DFT results

We ran HSE06 on a Pd_C center in cubic C (carbon) in Fd3̄m, #227 (charge -2, spin 1, about C3v symmetry, nucleus: C with 3 C at 1.47 to 1.49 Å and 1 Pd at 1.88 Å, 1.88 Å from the atom with the most spin, mean of 3 alike) and found that its isotropic ¹³C hyperfine coupling a is 17.8 MHz, its axial ¹³C hyperfine coupling b (A∥ = a + 2b) is 15.7 MHz, its net spin on the atom (in its Voronoi cell) is 0.254 electrons, its net s spin on the atom (in its PAW sphere) is 0.010 electrons and its net p spin on the atom (in its PAW sphere) is 0.165 electrons.
We ran r2SCAN on HSE06 geometries on a Fe_Si center in 3C-silicon carbide (3C polytype, charge 0, spin 2, about C3v symmetry, nucleus: C with 4 Si at 1.88 to 1.89 Å, 4.75 Å from the atom with the most spin, mean of 3 alike) (remark: may be spin-contaminated; in a test radical the isotropic part was over 25% off the all-electron value) and found that its isotropic ¹³C hyperfine coupling a is 1.40 MHz and its axial ¹³C hyperfine coupling b (A∥ = a + 2b) is 0.25 MHz.